Crystal  Case  Method  Remark  Result
gas-phase dissociative electron attachment e⁻ + tBuCl → CH3CCl(CH2)CH3 + H⁻  parent molecule: tert-butyl chloride  ωB97M-V//ωB97X-D3(BJ)  not checked against measurements  thermochemical threshold energy at 0 K 3.54 eV
B-doped SiGe (F-43m, 2.2×10²⁰ cm⁻³, 0.926% of Ge sites substituted)  ordered alloy, periodic dopants in charge state q = 0, undoped lattice parameters from r2SCAN, w/o SOC  TASK on r2SCAN geometries  the same calculation in HSE06 missed its lab check  optical effective mass of the holes 0.265 m_e; unscreened plasma energy 1.06 eV
perovskite superlattice with SrTiO₃ and LaAlO₃ layered parallel to the (110) plane  2 and 2 cation planes in turn, stress-free, space group P2/m, pseudocubic axes a ≤ b, single domain at 0 K and fixed strain  DFT (PBEsol)  the same calculation in r2SCAN+rVV10 missed its lab check; omits the quantum motion that keeps real SrTiO3 non-polar  permittivity between fields of ±1 MV/cm (normal to the layers) 51.4; polarization induced by 1 MV/cm (normal to the layers) 4.47 μC/cm²; energy density stored at 1 MV/cm (normal to the layers) 2.23 J/cm³
homogeneous gas reaction NiCl₂ + H → NiCl + HCl (abstraction by H)  -  ωB97X-D3(BJ)  -  reaction entropy at 298 K and 1 bar 30.4 J/(mol K); zero-point contribution to the reaction enthalpy 14.0 kJ/mol